Formula & Space group & Functional & Result \\
\hline
Ti6BeGa2 & P-62m & r2SCAN & density 5.10 g/cm³; energy above competing phases 51 meV/atom; cohesive energy 4.47 eV/atom; states at Fermi level 1.02 per eV per atom \\
CaGa2SiN4 & Pmn21 & PBE & density 4.47 g/cm³; energy above competing phases 41 meV/atom; cohesive energy 4.89 eV/atom \\
LaYTe3 & R3m & rev-vdW-DF2 & density 5.54 g/cm³ \\
Ca2Ni17 & R-3m & r2SCAN & density 7.62 g/cm³; energy above competing phases 14 meV/atom; cohesive energy 4.42 eV/atom; states at Fermi level 0.94 per eV per atom \\